Calculated properties

rev-vdW-DF2 predicts that SiOH adsorbed on Ru(10-11) has an adsorbate net charge from Bader charge analysis of 0.39 e, a ΔΦ_ads at an area of 0.93 nm² per adsorbate of -0.13 eV and a highest harmonic wavenumber of the adsorbate of 3705 cm⁻¹.